Computed values

The band of the symmetric Si-O stretch of O bonded to C and Si (mixed with the Si-C stretch of CH2 bonded to C and Si; one mode per cell) at the reacting site after the step O-H* + Si(nPr)(OMe)3 → O-Si(nPr)(OMe)2* + MeOH on amorphous SiO2 with 4.1 OH/nm² (1.5 nm² supercell) was studied in DFT (PBEsol) (remark: not checked against measurements; one small patch, and a learned potential made the glass; another conformer than in r2SCAN+rVV10; the product may have lower forms), where its I_IR per cell (E ⊥ surface) equals 60 km/mol.